Relaxed structures from a DFT study of the reaction Ga(CH3)2* → GaCH3* + CH3* (decomposition of an adsorbed fragment; the group's CH3 moves to a surface Ge atom that is three or more bonds from its site, and its Ga atom bonds to a surface Ge atom that is two bonds from its site) at the two atoms of one dimer (Ge-Ga(CH3)2 and Ge-CH3) on otherwise clean Ge(001)-2×1

They can include metastable forms and reference structures, such as a clean host or a free molecule. Learned potentials proposed many of the starting structures, and made any amorphous part.

A slab (C3GaGe112H41), relaxed in r2SCAN+rVV10 with the first 64 atoms held:
157
Lattice="16.001 0 0 0 16.001 0 0 0 25" pbc="T T F"
H 2 0.829 6
H 6 0.829 6
H 10.001 0.829 6
H 14.001 0.829 6
H 2 3.171 6
H 6 3.171 6
H 10.001 3.171 6
H 14.001 3.171 6
H 2 4.829 6
H 6 4.829 6
H 10.001 4.829 6
H 14.001 4.829 6
H 2 7.171 6
H 6 7.171 6
H 10.001 7.171 6
H 14.001 7.171 6
H 2 8.83 6
H 6 8.83 6
H 10.001 8.83 6
H 14.001 8.83 6
H 2 11.172 6
H 6 11.172 6
H 10.001 11.172 6
H 14.001 11.172 6
H 2 12.83 6
H 6 12.83 6
H 10.001 12.83 6
H 14.001 12.83 6
H 2 15.172 6
H 6 15.172 6
H 10.001 15.172 6
H 14.001 15.172 6
Ge 2 2 7
Ge 6 2 7
Ge 10.001 2 7
Ge 14.001 2 7
Ge 2 6 7
Ge 6 6 7
Ge 10.001 6 7
Ge 14.001 6 7
Ge 2 10.001 7
Ge 6 10.001 7
Ge 10.001 10.001 7
Ge 14.001 10.001 7
Ge 2 14.001 7
Ge 6 14.001 7
Ge 10.001 14.001 7
Ge 14.001 14.001 7
Ge 0 2 8.414
Ge 4 2 8.414
Ge 8.001 2 8.414
Ge 12.001 2 8.414
Ge 0 6 8.414
Ge 4 6 8.414
Ge 8.001 6 8.414
Ge 12.001 6 8.414
Ge 0 10.001 8.414
Ge 4 10.001 8.414
Ge 8.001 10.001 8.414
Ge 12.001 10.001 8.414
Ge 0 14.001 8.414
Ge 4 14.001 8.414
Ge 8.001 14.001 8.414
Ge 12.001 14.001 8.414
Ge 4.015 0 9.827
Ge 7.939 0 9.825
Ge 12.012 -0.001 9.827
Ge 15.937 0 9.824
Ge 4.061 4 9.824
Ge 7.989 3.998 9.822
Ge 12.06 3.999 9.826
Ge 15.982 4.001 9.825
Ge 4.011 8 9.824
Ge 7.951 8 9.821
Ge 12.02 8 9.823
Ge 15.934 8 9.824
Ge 4.06 12.001 9.822
Ge 7.988 12.004 9.82
Ge 12.063 12.002 9.824
Ge 15.983 12.002 9.823
Ge 1.968 0.001 11.144
Ge 2.029 4.002 11.142
Ge 10.026 4.006 11.147
Ge 1.965 8.001 11.143
Ge 9.978 7.997 11.145
Ge 2.028 12.004 11.14
Ge 10.028 12.001 11.142
Ge 9.967 -0.001 11.152
Ge 5.974 -0.001 11.332
Ge 13.971 0 11.332
Ge 6.032 3.993 11.325
Ge 14.028 4.007 11.335
Ge 5.979 7.998 11.314
Ge 13.973 8 11.338
Ge 6.031 12.004 11.321
Ge 14.03 11.995 11.332
Ge 2.002 2.003 12.532
Ge 10.007 2.003 12.536
Ge 1.996 6.001 12.533
Ge 10.041 5.997 12.524
Ge 2.002 10.006 12.525
Ge 10.064 10.006 12.51
Ge 2.003 14.001 12.534
Ge 10.007 13.997 12.539
Ge 6.004 1.999 12.796
Ge 14.004 2.003 12.791
Ge 5.991 6.001 12.775
Ge 13.983 5.999 12.806
Ge 5.997 9.997 12.77
Ge 13.991 10.003 12.802
Ge 6.006 13.997 12.792
Ge 14.005 13.999 12.789
Ge 0.091 1.873 14.129
Ge 8.094 1.853 14.134
Ge 3.915 2.131 14.128
Ge 11.919 2.131 14.133
Ge 3.908 5.868 14.119
Ge 11.885 5.924 14.129
Ge 8.099 6.04 14.077
Ge 0.083 6.132 14.13
Ge 0.091 9.869 14.124
Ge 8.117 9.923 14.053
Ge 3.911 10.127 14.11
Ge 11.894 10.085 14.126
Ge 3.918 13.87 14.127
Ge 11.923 13.869 14.133
Ge 0.091 14.128 14.128
Ge 8.091 14.126 14.137
Ge 3.017 -0.001 14.914
Ge 0.99 4.004 14.917
Ge 9.039 3.955 14.932
Ge 3.017 8 14.919
Ge 0.992 11.997 14.915
Ge 9.032 12.016 14.922
Ge 11.023 15.999 14.918
Ge 11.352 8.008 15.329
Ge 8.845 7.955 15.428
Ge 0.628 -0.001 15.739
Ge 3.383 4.002 15.743
Ge 11.419 4.02 15.729
Ge 0.624 8.003 15.747
Ge 3.388 11.994 15.734
Ge 11.417 11.982 15.726
Ge 8.631 15.991 15.745
H 5.348 7.669 16.506
C 12.02 8.019 17.182
H 13.11 8.012 17.166
Ga 7.489 8.908 17.176
H 4.961 9.255 17.234
C 5.605 8.374 17.298
H 11.663 7.136 17.712
H 11.675 8.918 17.693
H 9.289 10.574 18.005
H 5.426 7.895 18.264
C 8.272 10.313 18.297
H 7.651 11.211 18.27
H 8.29 9.959 19.331

A slab (C3GaGe112H41), relaxed in r2SCAN+rVV10 with the first 64 atoms held:
157
Lattice="16.001 0 0 0 16.001 0 0 0 25" pbc="T T F"
H 2 0.829 6
H 6 0.829 6
H 10.001 0.829 6
H 14.001 0.829 6
H 2 3.171 6
H 6 3.171 6
H 10.001 3.171 6
H 14.001 3.171 6
H 2 4.829 6
H 6 4.829 6
H 10.001 4.829 6
H 14.001 4.829 6
H 2 7.171 6
H 6 7.171 6
H 10.001 7.171 6
H 14.001 7.171 6
H 2 8.83 6
H 6 8.83 6
H 10.001 8.83 6
H 14.001 8.83 6
H 2 11.172 6
H 6 11.172 6
H 10.001 11.172 6
H 14.001 11.172 6
H 2 12.83 6
H 6 12.83 6
H 10.001 12.83 6
H 14.001 12.83 6
H 2 15.172 6
H 6 15.172 6
H 10.001 15.172 6
H 14.001 15.172 6
Ge 2 2 7
Ge 6 2 7
Ge 10.001 2 7
Ge 14.001 2 7
Ge 2 6 7
Ge 6 6 7
Ge 10.001 6 7
Ge 14.001 6 7
Ge 2 10.001 7
Ge 6 10.001 7
Ge 10.001 10.001 7
Ge 14.001 10.001 7
Ge 2 14.001 7
Ge 6 14.001 7
Ge 10.001 14.001 7
Ge 14.001 14.001 7
Ge 0 2 8.414
Ge 4 2 8.414
Ge 8.001 2 8.414
Ge 12.001 2 8.414
Ge 0 6 8.414
Ge 4 6 8.414
Ge 8.001 6 8.414
Ge 12.001 6 8.414
Ge 0 10.001 8.414
Ge 4 10.001 8.414
Ge 8.001 10.001 8.414
Ge 12.001 10.001 8.414
Ge 0 14.001 8.414
Ge 4 14.001 8.414
Ge 8.001 14.001 8.414
Ge 12.001 14.001 8.414
Ge 4.064 0 9.824
Ge 7.989 0 9.826
Ge 12.061 0 9.825
Ge 15.985 0 9.827
Ge 4.017 4 9.826
Ge 7.942 3.999 9.825
Ge 12.015 3.996 9.819
Ge 15.941 4 9.824
Ge 4.066 8.001 9.824
Ge 7.981 8.001 9.821
Ge 12.052 8.001 9.818
Ge 15.988 8.001 9.826
Ge 4.019 12 9.826
Ge 7.942 12.002 9.825
Ge 12.012 12.004 9.821
Ge 15.939 12.001 9.823
Ge 2.032 0.002 11.144
Ge 1.97 4.001 11.145
Ge 9.978 3.999 11.142
Ge 2.034 8.001 11.145
Ge 10.024 8.001 11.138
Ge 1.969 12.002 11.142
Ge 9.975 11.996 11.146
Ge 10.033 -0.001 11.152
Ge 6.03 0.001 11.331
Ge 14.026 0.001 11.334
Ge 5.974 4.006 11.331
Ge 13.97 3.997 11.324
Ge 6.028 8 11.335
Ge 14.019 8.001 11.319
Ge 5.976 11.994 11.334
Ge 13.968 12.007 11.324
Ge 1.998 2.001 12.535
Ge 9.993 2.002 12.539
Ge 2.002 6.001 12.537
Ge 9.964 5.996 12.504
Ge 1.997 10.003 12.534
Ge 9.959 10 12.515
Ge 1.997 14.001 12.531
Ge 9.992 13.997 12.537
Ge 5.997 2.003 12.788
Ge 13.996 2.003 12.795
Ge 6.019 5.998 12.799
Ge 14.004 6.003 12.779
Ge 6.021 10 12.801
Ge 14.001 10.001 12.776
Ge 5.997 14 12.789
Ge 13.994 14 12.797
Ge 3.912 1.876 14.129
Ge 11.908 1.861 14.136
Ge 0.084 2.131 14.13
Ge 8.077 2.129 14.136
Ge 0.085 5.871 14.13
Ge 8.123 5.939 14.102
Ge 11.888 6.044 14.074
Ge 3.923 6.134 14.126
Ge 3.92 9.875 14.119
Ge 11.887 9.964 14.077
Ge 0.082 10.132 14.13
Ge 8.12 10.062 14.123
Ge 0.085 13.873 14.127
Ge 8.078 13.868 14.133
Ge 3.91 14.133 14.127
Ge 11.905 14.144 14.137
Ge 0.985 0.001 14.914
Ge 3.018 4.008 14.918
Ge 10.952 3.96 14.922
Ge 0.985 8.003 14.915
Ge 3.014 12 14.912
Ge 10.947 12.046 14.93
Ge 8.977 15.999 14.921
Ge 8.632 7.986 15.368
Ge 11.14 8.005 15.374
Ge 3.375 0.003 15.74
Ge 0.623 4.001 15.744
Ge 8.575 4.038 15.708
Ge 3.377 8.007 15.734
Ge 0.622 12.003 15.741
Ge 8.569 11.97 15.721
Ge 11.37 0.002 15.75
H 5.954 6.041 17.012
H 13.013 8.007 17.113
C 11.925 8.005 17.18
Ga 7.628 7.913 17.59
H 11.599 7.116 17.719
H 11.596 8.896 17.716
C 6.335 6.483 17.934
H 6.839 5.693 18.5
H 5.498 6.849 18.531
H 7.461 10.159 18.724
H 9.122 9.598 18.837
C 8.082 9.279 18.915
H 7.881 8.935 19.931

A slab (C3GaGe112H41), relaxed in r2SCAN+rVV10 with the first 64 atoms held:
157
Lattice="16.001 0 0 0 16.001 0 0 0 27.5" pbc="T T F"
H 2 0.829 6
H 6 0.829 6
H 10.001 0.829 6
H 14.001 0.829 6
H 2 3.171 6
H 6 3.171 6
H 10.001 3.171 6
H 14.001 3.171 6
H 2 4.829 6
H 6 4.829 6
H 10.001 4.829 6
H 14.001 4.829 6
H 2 7.171 6
H 6 7.171 6
H 10.001 7.171 6
H 14.001 7.171 6
H 2 8.83 6
H 6 8.83 6
H 10.001 8.83 6
H 14.001 8.83 6
H 2 11.172 6
H 6 11.172 6
H 10.001 11.172 6
H 14.001 11.172 6
H 2 12.83 6
H 6 12.83 6
H 10.001 12.83 6
H 14.001 12.83 6
H 2 15.172 6
H 6 15.172 6
H 10.001 15.172 6
H 14.001 15.172 6
Ge 2 2 7
Ge 6 2 7
Ge 10.001 2 7
Ge 14.001 2 7
Ge 2 6 7
Ge 6 6 7
Ge 10.001 6 7
Ge 14.001 6 7
Ge 2 10.001 7
Ge 6 10.001 7
Ge 10.001 10.001 7
Ge 14.001 10.001 7
Ge 2 14.001 7
Ge 6 14.001 7
Ge 10.001 14.001 7
Ge 14.001 14.001 7
Ge 0 2 8.414
Ge 4 2 8.414
Ge 8.001 2 8.414
Ge 12.001 2 8.414
Ge 0 6 8.414
Ge 4 6 8.414
Ge 8.001 6 8.414
Ge 12.001 6 8.414
Ge 0 10.001 8.414
Ge 4 10.001 8.414
Ge 8.001 10.001 8.414
Ge 12.001 10.001 8.414
Ge 0 14.001 8.414
Ge 4 14.001 8.414
Ge 8.001 14.001 8.414
Ge 12.001 14.001 8.414
Ge 4.015 -0.001 9.827
Ge 7.939 0 9.825
Ge 12.013 -0.001 9.827
Ge 15.937 0 9.824
Ge 4.061 4 9.824
Ge 7.988 3.998 9.821
Ge 12.059 3.999 9.826
Ge 15.982 4 9.825
Ge 4.012 8 9.823
Ge 7.951 8.001 9.82
Ge 12.02 8 9.823
Ge 15.934 8 9.824
Ge 4.061 12.001 9.822
Ge 7.989 12.004 9.82
Ge 12.063 12.002 9.823
Ge 15.983 12.002 9.823
Ge 1.968 0.002 11.145
Ge 2.028 4.001 11.142
Ge 10.025 4.007 11.147
Ge 1.966 8.002 11.142
Ge 9.978 7.998 11.145
Ge 2.028 12.006 11.14
Ge 10.028 12.004 11.141
Ge 9.967 0 11.152
Ge 13.971 0 11.332
Ge 6.032 3.993 11.325
Ge 14.027 4.006 11.334
Ge 5.979 7.998 11.314
Ge 13.973 7.999 11.338
Ge 6.032 12.004 11.321
Ge 14.03 11.995 11.333
Ge 5.974 15.999 11.332
Ge 2.002 2.003 12.533
Ge 10.008 2.004 12.535
Ge 1.996 6.001 12.532
Ge 10.04 5.998 12.524
Ge 2.001 10.007 12.524
Ge 10.066 10.008 12.509
Ge 2.004 14.003 12.536
Ge 10.007 13.998 12.54
Ge 6.005 1.999 12.796
Ge 14.004 2.002 12.792
Ge 5.991 6.001 12.775
Ge 13.983 5.999 12.805
Ge 5.997 9.997 12.769
Ge 13.991 10.002 12.802
Ge 6.006 13.997 12.793
Ge 14.005 13.998 12.79
Ge 0.09 1.872 14.13
Ge 8.094 1.852 14.134
Ge 3.914 2.128 14.128
Ge 11.919 2.13 14.133
Ge 3.908 5.866 14.119
Ge 11.884 5.924 14.128
Ge 8.1 6.04 14.079
Ge 0.083 6.13 14.128
Ge 0.09 9.868 14.124
Ge 8.118 9.923 14.051
Ge 3.91 10.126 14.109
Ge 11.894 10.084 14.126
Ge 3.92 13.867 14.13
Ge 11.923 13.868 14.135
Ge 0.091 14.126 14.13
Ge 8.092 14.126 14.137
Ge 0.987 4.003 14.918
Ge 9.04 3.954 14.931
Ge 3.018 7.998 14.918
Ge 0.992 11.994 14.916
Ge 9.033 12.015 14.924
Ge 3.016 15.997 14.915
Ge 11.022 15.998 14.919
Ge 11.353 8.008 15.329
Ge 8.845 7.959 15.427
Ge 3.382 4.001 15.741
Ge 11.42 4.019 15.729
Ge 0.624 8 15.745
Ge 3.388 11.99 15.735
Ge 11.417 11.98 15.727
Ge 0.627 15.999 15.741
Ge 8.63 15.991 15.747
H 5.351 7.641 16.546
C 12.026 8.018 17.18
H 13.117 8.012 17.161
Ga 7.49 8.906 17.183
H 4.962 9.243 17.238
C 5.608 8.365 17.321
H 11.672 7.134 17.709
H 11.682 8.916 17.693
H 9.282 10.589 17.991
H 5.43 7.908 18.298
C 8.275 10.312 18.301
H 7.641 11.201 18.296
H 8.319 9.949 19.332

A slab (C3GaGe112H41), relaxed in r2SCAN+rVV10 with the first 64 atoms held:
157
Lattice="16.001 0 0 0 16.001 0 0 0 27.5" pbc="T T F"
H 2 0.829 6
H 6 0.829 6
H 10.001 0.829 6
H 14.001 0.829 6
H 2 3.171 6
H 6 3.171 6
H 10.001 3.171 6
H 14.001 3.171 6
H 2 4.829 6
H 6 4.829 6
H 10.001 4.829 6
H 14.001 4.829 6
H 2 7.171 6
H 6 7.171 6
H 10.001 7.171 6
H 14.001 7.171 6
H 2 8.83 6
H 6 8.83 6
H 10.001 8.83 6
H 14.001 8.83 6
H 2 11.172 6
H 6 11.172 6
H 10.001 11.172 6
H 14.001 11.172 6
H 2 12.83 6
H 6 12.83 6
H 10.001 12.83 6
H 14.001 12.83 6
H 2 15.172 6
H 6 15.172 6
H 10.001 15.172 6
H 14.001 15.172 6
Ge 2 2 7
Ge 6 2 7
Ge 10.001 2 7
Ge 14.001 2 7
Ge 2 6 7
Ge 6 6 7
Ge 10.001 6 7
Ge 14.001 6 7
Ge 2 10.001 7
Ge 6 10.001 7
Ge 10.001 10.001 7
Ge 14.001 10.001 7
Ge 2 14.001 7
Ge 6 14.001 7
Ge 10.001 14.001 7
Ge 14.001 14.001 7
Ge 0 2 8.414
Ge 4 2 8.414
Ge 8.001 2 8.414
Ge 12.001 2 8.414
Ge 0 6 8.414
Ge 4 6 8.414
Ge 8.001 6 8.414
Ge 12.001 6 8.414
Ge 0 10.001 8.414
Ge 4 10.001 8.414
Ge 8.001 10.001 8.414
Ge 12.001 10.001 8.414
Ge 0 14.001 8.414
Ge 4 14.001 8.414
Ge 8.001 14.001 8.414
Ge 12.001 14.001 8.414
Ge 4.015 0 9.827
Ge 7.94 0 9.825
Ge 12.013 -0.001 9.827
Ge 15.937 0 9.825
Ge 4.061 4 9.823
Ge 7.989 3.998 9.821
Ge 12.06 4 9.826
Ge 15.983 4.001 9.826
Ge 4.011 8 9.823
Ge 7.951 8 9.82
Ge 12.02 8 9.823
Ge 15.933 8 9.824
Ge 4.06 12.002 9.821
Ge 7.988 12.004 9.82
Ge 12.062 12.002 9.824
Ge 15.981 12.002 9.823
Ge 1.969 0.001 11.146
Ge 2.029 4.001 11.143
Ge 10.026 4.006 11.147
Ge 1.964 8.001 11.141
Ge 9.978 7.997 11.145
Ge 2.027 12.008 11.137
Ge 10.027 12.002 11.141
Ge 9.967 0 11.153
Ge 5.974 -0.001 11.332
Ge 13.972 0 11.333
Ge 6.033 3.994 11.324
Ge 14.027 4.007 11.336
Ge 5.979 7.997 11.313
Ge 13.972 8 11.338
Ge 6.031 12.005 11.319
Ge 14.029 11.996 11.334
Ge 2.004 2.002 12.534
Ge 10.008 2.004 12.536
Ge 1.995 6.001 12.532
Ge 10.04 5.998 12.525
Ge 1.995 10.008 12.519
Ge 10.064 10.005 12.508
Ge 2.003 14.002 12.536
Ge 10.007 13.997 12.539
Ge 6.007 1.999 12.795
Ge 14.005 2.002 12.792
Ge 5.992 6 12.774
Ge 13.983 6 12.807
Ge 5.997 9.998 12.765
Ge 13.989 10.003 12.803
Ge 6.005 13.997 12.792
Ge 14.006 13.998 12.791
Ge 0.092 1.871 14.129
Ge 8.095 1.851 14.135
Ge 3.918 2.129 14.128
Ge 11.92 2.131 14.134
Ge 3.909 5.871 14.118
Ge 11.884 5.923 14.13
Ge 8.1 6.039 14.079
Ge 0.083 6.133 14.131
Ge 0.09 9.869 14.127
Ge 8.117 9.921 14.052
Ge 3.907 10.13 14.096
Ge 11.891 10.085 14.126
Ge 3.919 13.87 14.129
Ge 11.923 13.869 14.134
Ge 0.092 14.126 14.133
Ge 8.092 14.126 14.136
Ge 3.019 -0.001 14.917
Ge 0.989 4.004 14.914
Ge 9.04 3.953 14.933
Ge 3.019 8.004 14.912
Ge 0.995 11.995 14.917
Ge 9.033 12.016 14.918
Ge 11.021 15.999 14.918
Ge 11.354 8.008 15.331
Ge 8.846 7.955 15.431
Ge 0.63 0 15.742
Ge 3.381 4.004 15.738
Ge 11.421 4.02 15.731
Ge 0.628 8.002 15.75
Ge 3.394 11.989 15.732
Ge 11.417 11.98 15.725
Ge 8.63 15.99 15.749
H 5.342 7.643 16.572
H 4.972 9.314 17.089
C 12.033 8.019 17.18
H 13.123 8.037 17.156
Ga 7.486 8.929 17.17
C 5.589 8.432 17.285
H 11.7 7.123 17.703
H 11.672 8.905 17.702
H 9.271 10.64 17.94
H 5.358 8.083 18.294
C 8.282 10.334 18.282
H 7.628 11.208 18.319
H 8.378 9.951 19.302

A slab (C3GaGe112H43), relaxed in r2SCAN+rVV10 with the first 64 atoms held:
159
Lattice="16.001 0 0 0 16.001 0 0 0 27.5" pbc="T T F"
H 2 0.829 6
H 6 0.829 6
H 10.001 0.829 6
H 14.001 0.829 6
H 2 3.171 6
H 6 3.171 6
H 10.001 3.171 6
H 14.001 3.171 6
H 2 4.829 6
H 6 4.829 6
H 10.001 4.829 6
H 14.001 4.829 6
H 2 7.171 6
H 6 7.171 6
H 10.001 7.171 6
H 14.001 7.171 6
H 2 8.83 6
H 6 8.83 6
H 10.001 8.83 6
H 14.001 8.83 6
H 2 11.172 6
H 6 11.172 6
H 10.001 11.172 6
H 14.001 11.172 6
H 2 12.83 6
H 6 12.83 6
H 10.001 12.83 6
H 14.001 12.83 6
H 2 15.172 6
H 6 15.172 6
H 10.001 15.172 6
H 14.001 15.172 6
Ge 2 2 7
Ge 6 2 7
Ge 10.001 2 7
Ge 14.001 2 7
Ge 2 6 7
Ge 6 6 7
Ge 10.001 6 7
Ge 14.001 6 7
Ge 2 10.001 7
Ge 6 10.001 7
Ge 10.001 10.001 7
Ge 14.001 10.001 7
Ge 2 14.001 7
Ge 6 14.001 7
Ge 10.001 14.001 7
Ge 14.001 14.001 7
Ge 0 2 8.414
Ge 4 2 8.414
Ge 8.001 2 8.414
Ge 12.001 2 8.414
Ge 0 6 8.414
Ge 4 6 8.414
Ge 8.001 6 8.414
Ge 12.001 6 8.414
Ge 0 10.001 8.414
Ge 4 10.001 8.414
Ge 8.001 10.001 8.414
Ge 12.001 10.001 8.414
Ge 0 14.001 8.414
Ge 4 14.001 8.414
Ge 8.001 14.001 8.414
Ge 12.001 14.001 8.414
Ge 7.945 -0.001 9.832
Ge 15.941 0.001 9.825
Ge 4.059 4.002 9.83
Ge 7.981 4 9.829
Ge 12.033 4.005 9.839
Ge 15.97 3.998 9.825
Ge 4.02 7.995 9.817
Ge 7.95 7.998 9.82
Ge 12.029 7.987 9.81
Ge 15.958 7.998 9.817
Ge 4.055 12.009 9.817
Ge 7.979 12.005 9.818
Ge 12.06 12.012 9.807
Ge 15.994 12.005 9.82
Ge 4.024 15.997 9.838
Ge 12.003 15.998 9.834
Ge 2.014 4 11.137
Ge 1.983 8 11.143
Ge 9.993 7.964 11.12
Ge 2.03 11.996 11.148
Ge 10.032 12.026 11.117
Ge 1.969 -0.001 11.151
Ge 10 4.018 11.186
Ge 9.965 15.982 11.179
Ge 13.971 0.008 11.329
Ge 6.033 4.008 11.345
Ge 14.009 4.004 11.334
Ge 5.977 7.992 11.316
Ge 13.992 7.985 11.309
Ge 6.016 12.013 11.318
Ge 14.028 12.011 11.304
Ge 5.988 15.989 11.357
Ge 10.098 9.995 12.398
Ge 2.003 2.004 12.534
Ge 9.994 1.997 12.549
Ge 2.024 5.991 12.507
Ge 2.062 10.002 12.521
Ge 2.004 13.997 12.541
Ge 9.984 6.019 12.587
Ge 9.946 13.977 12.567
Ge 5.977 10.004 12.742
Ge 14.019 10.002 12.735
Ge 6.008 2.003 12.804
Ge 13.994 2.005 12.802
Ge 5.978 6.013 12.816
Ge 13.948 6.002 12.8
Ge 6.034 13.985 12.834
Ge 14.009 14.002 12.778
Ge 8.171 10.021 13.832
Ge 11.919 9.984 14.018
Ge 0.089 1.863 14.133
Ge 3.915 2.127 14.133
Ge 11.907 2.149 14.149
Ge 3.867 5.913 14.108
Ge 0.082 6.029 14.062
Ge 0.109 9.975 14.056
Ge 3.911 10.074 14.133
Ge 3.923 13.87 14.134
Ge 11.905 13.97 14.09
Ge 0.087 14.145 14.139
Ge 8.093 1.877 14.152
Ge 11.853 5.939 14.156
Ge 8.053 6.121 14.212
Ge 8.114 14.043 14.226
Ge 1.041 3.96 14.933
Ge 1.044 12.047 14.935
Ge 3.018 15.997 14.923
Ge 10.961 0.046 14.954
Ge 9.025 3.997 14.973
Ge 0.837 8.001 15.316
Ge 3.336 7.985 15.318
Ge 11.29 8.027 15.335
Ge 11.222 11.945 15.297
Ge 8.783 8.213 15.416
Ge 8.729 11.88 15.372
Ge 0.624 0.005 15.749
Ge 3.422 4.02 15.725
Ge 11.41 4.03 15.749
Ge 3.424 11.983 15.725
Ge 8.592 15.993 15.769
H 0.245 8.009 16.74
H 11.811 11.939 16.722
Ga 7.929 10.059 16.884
H 13.103 8.085 17.123
H 5.015 7.78 17.214
C 3.93 7.88 17.192
C 12.013 8.113 17.164
H 11.695 9.038 17.645
H 5.536 10.515 17.59
H 3.483 7.003 17.659
H 11.654 7.261 17.741
H 3.638 8.776 17.739
C 6.432 10.218 18.142
H 6.236 9.292 18.679
H 6.672 11.013 18.85

A slab (C3GaGe112H41), relaxed in r2SCAN+rVV10 with the first 64 atoms held:
157
Lattice="16.001 0 0 0 16.001 0 0 0 27.5" pbc="T T F"
H 2 0.829 6
H 6 0.829 6
H 10.001 0.829 6
H 14.001 0.829 6
H 2 3.171 6
H 6 3.171 6
H 10.001 3.171 6
H 14.001 3.171 6
H 2 4.829 6
H 6 4.829 6
H 10.001 4.829 6
H 14.001 4.829 6
H 2 7.171 6
H 6 7.171 6
H 10.001 7.171 6
H 14.001 7.171 6
H 2 8.83 6
H 6 8.83 6
H 10.001 8.83 6
H 14.001 8.83 6
H 2 11.172 6
H 6 11.172 6
H 10.001 11.172 6
H 14.001 11.172 6
H 2 12.83 6
H 6 12.83 6
H 10.001 12.83 6
H 14.001 12.83 6
H 2 15.172 6
H 6 15.172 6
H 10.001 15.172 6
H 14.001 15.172 6
Ge 2 2 7
Ge 6 2 7
Ge 10.001 2 7
Ge 14.001 2 7
Ge 2 6 7
Ge 6 6 7
Ge 10.001 6 7
Ge 14.001 6 7
Ge 2 10.001 7
Ge 6 10.001 7
Ge 10.001 10.001 7
Ge 14.001 10.001 7
Ge 2 14.001 7
Ge 6 14.001 7
Ge 10.001 14.001 7
Ge 14.001 14.001 7
Ge 0 2 8.414
Ge 4 2 8.414
Ge 8.001 2 8.414
Ge 12.001 2 8.414
Ge 0 6 8.414
Ge 4 6 8.414
Ge 8.001 6 8.414
Ge 12.001 6 8.414
Ge 0 10.001 8.414
Ge 4 10.001 8.414
Ge 8.001 10.001 8.414
Ge 12.001 10.001 8.414
Ge 0 14.001 8.414
Ge 4 14.001 8.414
Ge 8.001 14.001 8.414
Ge 12.001 14.001 8.414
Ge 15.955 0.003 9.817
Ge 4.049 4.003 9.832
Ge 7.973 4 9.835
Ge 12.044 4.006 9.843
Ge 15.979 3.999 9.827
Ge 4.001 7.994 9.822
Ge 7.938 8.001 9.825
Ge 12.042 7.988 9.812
Ge 15.963 7.997 9.818
Ge 0.003 12.005 9.818
Ge 4.042 12.007 9.817
Ge 7.956 12.003 9.814
Ge 12.07 12.011 9.808
Ge 4.025 15.999 9.827
Ge 7.947 15.995 9.837
Ge 12.02 15.997 9.831
Ge 1.98 0.003 11.144
Ge 9.997 7.947 11.11
Ge 10.021 12.02 11.09
Ge 2.014 4.012 11.155
Ge 10.004 4.013 11.18
Ge 1.971 7.998 11.164
Ge 2.026 11.985 11.165
Ge 9.982 15.984 11.175
Ge 13.987 0.022 11.319
Ge 6.021 4.016 11.349
Ge 14.02 4.019 11.341
Ge 5.96 7.99 11.319
Ge 13.999 7.975 11.314
Ge 5.998 12.009 11.322
Ge 14.037 12.003 11.302
Ge 5.982 15.997 11.349
Ge 10.062 9.997 12.387
Ge 1.995 1.999 12.528
Ge 2.011 5.995 12.542
Ge 1.996 14.005 12.525
Ge 9.992 1.994 12.56
Ge 9.984 6.011 12.588
Ge 2.048 9.996 12.554
Ge 9.914 13.951 12.562
Ge 14.107 9.999 12.734
Ge 14.067 14.008 12.75
Ge 5.978 2.008 12.801
Ge 14.027 2.011 12.798
Ge 5.934 6.019 12.828
Ge 14.008 6.005 12.826
Ge 5.918 9.997 12.75
Ge 5.986 13.993 12.82
Ge 8.122 10.007 13.828
Ge 11.98 9.927 13.973
Ge 0.107 1.884 14.142
Ge 8.069 1.89 14.142
Ge 3.895 2.142 14.14
Ge 11.935 2.184 14.143
Ge 11.876 5.942 14.131
Ge 3.839 5.957 14.147
Ge 0.106 6.167 14.148
Ge 0.137 9.831 14.148
Ge 3.892 13.869 14.135
Ge 0.114 14.129 14.146
Ge 11.962 14.068 14.073
Ge 8.032 6.105 14.191
Ge 3.879 10.029 14.174
Ge 8.063 14.078 14.206
Ge 3.004 0.005 14.92
Ge 10.913 0.113 14.93
Ge 1.007 4.028 14.905
Ge 1.006 11.979 14.899
Ge 11.041 11.974 14.86
Ge 9.022 3.999 14.97
Ge 11.285 8.016 15.328
Ge 3.193 7.985 15.388
Ge 8.787 8.193 15.381
Ge 8.625 11.905 15.371
Ge 3.381 4.032 15.717
Ge 11.407 4.053 15.742
Ge 3.379 11.979 15.709
Ge 0.614 0.009 15.755
Ge 8.557 0.005 15.766
Ge 0.639 7.997 15.799
Ga 7.95 9.987 16.878
H 5.128 7.814 17.062
C 12.023 8.144 17.147
H 13.112 8.118 17.093
C 4.045 7.887 17.169
H 11.703 9.074 17.615
H 5.588 10.574 17.571
H 3.678 6.999 17.685
H 11.673 7.299 17.74
H 3.796 8.771 17.756
C 6.474 10.269 18.134
H 6.248 9.37 18.705
H 6.75 11.082 18.807
